First-principles data

At the PBE level, intermetallic RuPdZn2 (Pmm2) ((010)-plane biaxial strain: +1%) shows a density of states N(E) averaged over approximately EF ± 0.2 eV of 0.732 states/eV per atom and a mean Fermi velocity ⟨vF⟩ of 3.543 10⁵ m/s.
According to LDA, Mn6GaSnC2 (manganese gallium tin carbide) (P4/mmm) has a density of states N(E) averaged over approximately EF ± 0.2 eV of 0.788 states/eV per atom, a spin polarization near the Fermi level of -37.82 % and a largest local spin magnetic moment μ_spin of 1.135 μ_B.
According to LDA, Si9C (Imm2) (+6.75% [001]/[010] shear strain) has a density of states N(E) averaged over approximately EF ± 0.2 eV of 0.053 states/eV per atom.
According to revPBE, intermetallic TiW2 (I4/mmm) has a density of states N(E) averaged over approximately EF ± 0.2 eV of 0.998 states/eV per atom and a mean Fermi velocity ⟨vF⟩ of 4.127 10⁵ m/s.
According to PBE, Si4GeC3 (P-43m) ((001)-plane biaxial strain: -1%) (remark: doubtful) has a density of states N(E) averaged over approximately EF ± 0.2 eV of 0.111 states/eV per atom.
According to rev-vdW-DF2, NbTiS4 (P-6m2) has a density of states N(E) averaged over approximately EF ± 0.2 eV of 0.561 states/eV per atom.
At the PBE level, Ga4As3Bi (Pmm2) (remark: doubtful) shows a density of states N(E) averaged over approximately EF ± 0.2 eV of 0.018 states/eV per atom.
At the PBE level, La2FeCoSi2 (lanthanum iron cobalt silicide) (P-4m2) ((001)-plane biaxial strain: -2.25%) (remark: doubtful: the average over energy may be far from the value at the Fermi level itself, and can even change the other way) shows a density of states N(E) averaged over approximately EF ± 0.2 eV of 0.509 states/eV per atom.